Calculated properties

Crystal & System & Theory & Remark & ¹⁷O C_Q [MHz] \\
\hline
InGaZnO$_{4}$ quenched into the amorphous state at 3 K ps⁻¹ & O atom (bonded to 3 In and 1 Ga at 1.88 to 2.31 Å), defect-free, quenched sample 5 & LAK on r2SCAN geometries & such values missed their lab check; a learned potential made the glass & 2.68 \\